Simulation summary

OH-terminated α-cristobalite SiO2(101) bearing 4.9 single Si–OH groups per square nanometer, surface O atom (bonded to Si; 2.8 Å below the adsorbate-free surface's top heavy atom) beside adsorbed atomic F, coverage 0.61 per nm² / PBEsol ΔSCF on r²SCAN+rVV10 geometries (remark: its lab check passed, but had no case like this; at best metastable, as a reacted form is lower; a bond of the surface opens; less sure, as electrons probably drifted into a level that the hole pulls down; about the mean of a spin-split line) / O 1s binding energy (referenced to the vacuum level of the adsorbate-free surface, calibrated to one measured line) 536.76 eV / XPS chemical shift of O 1s from the substrate component -1.18 eV
OH-terminated m-HfO2(001) (7.6 bridging OH nm⁻²), surface O atom (bonded to 2 Hf, and to N of the adsorbate; accepting an H bond from O; 0.2 Å below the adsorbate-free surface's top heavy atom) beside reacted NF3 (split into NO (with O from the slab, on O) and 3 × F (on Hf)), coverage 0.95 per nm² / PBEsol ΔSCF on r²SCAN+rVV10 geometries (remark: its lab check passed, but had no case like this; other products may be lower; less sure, as electrons probably drifted into a level that the hole pulls down) / O 1s binding energy (referenced to the vacuum level of the adsorbate-free surface, calibrated to one measured line) 536.82 eV / XPS chemical shift of O 1s from the substrate component 1.42 eV
hydroxylated wurtzite ZnO(0001) (5.6 bridging OH/nm²), surface O atom (bonded to H and 2 Zn; 0.2 Å above the adsorbate-free surface's top heavy atom) beside the adsorbed product of the step O-GaMe2* + H2O → O-GaMe(OH)* + CH4 (earlier: GaMe3 binds at O-H and loses Me as CH4), coverage 0.92 per nm² / PBEsol ΔSCF on r²SCAN+rVV10 geometries (remark: its lab check passed, but had no case like this; the slab has an unscreened polarization field; the slab's own field lowers the top's lines by roughly 0.2 eV against the substrate's; the product may have lower forms) / O 1s binding energy (referenced to the vacuum level of the adsorbate-free surface, calibrated to one measured line) 534.57 eV / XPS chemical shift of O 1s from the substrate component 1.04 eV